Task: estimate the r2SCAN+rVV10 result for rhombohedral SrZrN2(10-14) with a cubic Ir(111) overlayer (remark: this method failed a lab check: work of separation).
Answer: work of separation 1.88 J/m²

Q: What does r2SCAN+rVV10 give for hexagonal AuSn(10-11) with a bcc Na(100) overlayer?
A: The work of separation is 1.48 J/m², the shortest distance across is 2.92 Å and the contact potential is -1.92 eV.